amorphous InGaZnO4 with 6.9 OH per nm², surface Zn atom (bonded to 4 O; 1.8 Å below the surface's top heavy atom; one of 2 alike) / r²SCAN on r²SCAN+rVV10 geometries (remark: one small patch, and a learned potential made the glass; the surface is metastable, as it has a lower form) / ground-state q_Bader(Zn) 1.29 e / Zn Bader charge (core-hole state, incl. hole charge) 1.89 e / peak-to-peak variation of the initial-state zinc 2p3/2 shift among like atoms 0.12 eV